First-principles data

Calculations on a surface Hf atom (bonded to 6 O, and to Cl of the adsorbate; 1.3 Å below the adsorbate-free surface's top heavy atom; one of 4 alike) beside reacted SiMeCl3 (split into CH3Cl2Si (on Hf and O) and Cl (on Hf)) on clean monoclinic HfO2(-111) slab (coverage 0.76 per nm²) with HSE06 ΔSCF on r²SCAN+rVV10 geometries (remark: its lab check passed, but had no case like this; its calibration, in a metal, may not carry over; other products may be lower; less sure for a transition metal in a compound) yield a Hf 4f7/2 binding energy (referenced to the vacuum level of the adsorbate-free surface, calibrated to one measured line) of 21.69 eV.